* gaseous NbO⁻, triplet, anion of: niobium monoxide: ωB97X-D3(BJ) zero-point energy E$_{ZP}$ 0.062 eV, harmonic frequency 996 1/cm
* amorphous Al$_2$O$_3$ with 7.2 OH per 100 Å² of surface, reaction O-H* + MoO2Cl2 → O-MoO2Cl* + HCl at a full inhibitor layer of butyl(dimethylamino)dimethylsilane (bound by SiMe2(nBu)(NMe2) + H* → SiC6H15* + C2H7N; 2.7 per nm²), less one molecule per cell,, cell footprint 1.11 nm²: r2SCAN+rVV10 (remark: not checked against measurements; one patch of a glass that a learned potential made; the reference layer relaxed to a lower form; the slab has a lower form) apparent barrier (transition state vs. separated reactants) -0.20 eV, E$_{TS}$ − E$_{IS}$, with the adsorbed state as initial state (IS) 0.81 eV, reaction energy before product desorption, relative to the separated reactants -0.60 eV, E(separated products) − E(separated reactants) -0.35 eV
* gas-phase dissociation InH(NMe3) → InH + NMe3: r2SCAN-D4//ωB97X-D3(BJ) (remark: not checked against measurements) ΔE$_{diss}$(0 K) 0.57 eV
* a-InGaZnO$_4$ functionalized with OH at 6.9 groups/nm², surface Zn atom (bonded to 4 O; 2.6 Å below the adsorbate-free surface's top heavy atom; one of 2 alike) beside reacted SiMe3Cl (split into C3H9Si (on O) and Cl (on In)), adsorbed at a surface density of 0.86 × 10¹⁴ per cm²: r2SCAN on r2SCAN+rVV10 geometries (remark: one small patch, and a learned potential made the glass; the surface is metastable, as it has a lower form; other products may be lower) Q$_{Bader}$ of Zn (ground state) 1.29 e, net Bader charge of the core-ionized zinc atom, core-hole charge included 1.89 e
* hafnium nitride (No. 225), W$_\text{i}$ migration: RPBE on r2SCAN geometries (remark: not checked against measurements) E$_m$ (3D) 1.66 eV, dissolution energy of W at the rate-limiting saddle point (reference: bulk tungsten) 12.65 eV
* slab model of the orthorhombic Pca21 Hf$_{0.5}$Zr$_{0.5}$O$_2$ (001) surface (free-standing, 6 cation layers), polar axis c, Hf and Zr in alternate planes, in-plane lattice relaxed, with areas as cut, with 1 × (OH⁻ added on the positive face and H⁺ added on the negative face) per 26 Å² cell: PBEsol on r2SCAN+rVV10 geometries (remark: not checked against measurements) surface energy σ (mean of both faces, relative to the crystal and free H2O at 0 K) 1.15 J m-2, E$_{rel}$ w.r.t. monoclinic P21/c bulk and H$_2$O(g) at 0 K 373.2 meV per cation, polymorph energy of the bulk from which the slab was cut, measured from the monoclinic (P21/c) bulk 55.8 meV per cation
* D022 VNi3 (I4/mmm), (001) top surface, current along [100], single crystal with fully diffuse surfaces: r2SCAN + a Boltzmann size-effect model (remark: not checked against measurements; its bulk resistivity comes from a calculation that missed its lab check) ρ$_{film}$ (5 nm, 295 K) 25.7 μΩ·cm, ρ$_{film}$ (10 nm, 295 K) 20.1 μΩ·cm, ρ$_{film}$ (20 nm, 295 K) 16.9 μΩ·cm
* In-Ga-Zn oxide (amorphous, 4:2:3 metal atomic ratio), O atom (bonded to 2 In and 1 Ga; 2.79 Å from the defect) at an O vacancy holding two H (charge +2; as one H on metal and a hydroxyl; the missing O was bonded to 4 In; nearest metals In at 2.1 Å, In at 2.3 Å, In at 2.6 Å, In at 2.6 Å and In at 3.3 Å): DFT (r2SCAN) (remark: such values missed their lab check; a learned potential made the glass) nuclear quadrupole coupling constant C_Q of ¹⁷O 5.12 MHz, EFG asymmetry parameter η 0.24